Computed values

The As(P) defect in CaRuFeP2 (space group I-4m2, no. 119) (1 out of 10) was studied in DFT-HSE06, where its substitution energy E_sub equals 0.75 eV.

The Li(V) defect (12-fold site) in V3B2 (space group P4/mbm, no. 127) (1 out of 18) was studied in PET-OMat-S (machine-learned potential), where its substitution energy E_sub equals 1.80 eV.

Within DFT-r2SCAN, the Pb(Al) defect in RhCuAl2 (space group Fm-3m, no. 225) (1 out of 16) is found to have a substitution energy E_sub of 3.00 eV.

Within DFT-PBEsol, the Sn(Zn) defect in Ni9ZnSb2 (space group P4/mmm, no. 123) (1 out of 4) is found to have a substitution energy E_sub of -0.32 eV.

Hf substituting for Nb in Nb4Mo5 (space group I4/mmm) (1 in 12) was studied in PET-OMAD-S (machine-learned potential), where its substitution energy E_sub equals 0.21 eV.

Within DFT-PBEsol, the Cd(Ga) defect (6-fold site) in Y3Cu2Ga9 (space group C2/m, no. 12) (1 out of 18) is found to have a substitution energy E_sub of 0.41 eV.

The Mo(Nb) defect in Sr2AlNbO6 (space group Fm-3m, no. 225) (1 out of 4) was studied in DFT-r2SCAN, where its substitution energy E_sub equals 3.56 eV.

Within r2SCAN+SOC, the Te(As) defect in BiAsSe (space group Pnma, no. 62) (1 out of 8) (remark: doubtful: it includes the strain energy of another functional's geometry) is found to have a substitution energy E_sub of 0.02 eV.